At the rVV10 level, NbMn2Te6 (space group C2/m) ((010) plane strained biaxially by -0.8%) shows a volume per atom of 26 Å³ per atom.

At the HSE06 hybrid DFT level, Ti2PSb (space group P6_3/mmc) (uniaxial [11-20] strain of +2%) shows a volume per atom of 18 Å³ per atom.

According to r2SCAN meta-GGA, C4H4As8 (space group P2_1/c) (under 4 GPa) has a volume per atom of 15 Å³ per atom.

At the r2SCAN+SOC level, Zr3NbMg2C2 (space group P-3m1) (P3m1 order with 0% unlike pairs) shows a volume per atom of 18 Å³ per atom.

At the DFT (PBEsol) level, Hf4ZrTi3O4 (space group Cm) ((010) plane strained biaxially by +0.8%) shows a volume per atom of 14 Å³ per atom.

At the SG4 level, GaAlPSb (space group Pmc21) shows a volume per atom of 24 Å³ per atom.

At the DFT (PBEsol) level, CdSnBi2 (space group Fm-3m) (under 3 GPa) shows a volume per atom of 26 Å³ per atom.

At the r2SCAN meta-GGA level, RuCo3Pt2Ni2 (space group P-4m2) (under 4 GPa) (remark: doubtful) shows a volume per atom of 12 Å³ per atom.

According to rVV10, NaLiTa2S4 (space group P-3m1) has a volume per atom of 17 Å³ per atom.

At the r2SCAN meta-GGA level, NbMoIr6 (space group P-6m2) shows a volume per atom of 15 Å³ per atom.

At the r2SCAN-L level, IrAl2 (space group Fm-3m) (uniaxial [111] strain of -1%) shows a volume per atom of 17 Å³ per atom.

According to WC, Mg7Pb (space group P-6m2) has a volume per atom of 23 Å³ per atom.

At the MS2 level, AuGeSb (space group F-43m) (uniaxial [110] strain of +3%) shows a volume per atom of 23 Å³ per atom.

According to DFT (PBEsol), Ag7Al (space group P-1) has a volume per atom of 16 Å³ per atom.

At the r2SCAN+rVV10 level, Sn2GeS6 (space group R-3) (under 4 GPa) shows a volume per atom of 20 Å³ per atom.

At the DFT (PBEsol) level, NaLiTiF6 (space group P312) shows a volume per atom of 12 Å³ per atom.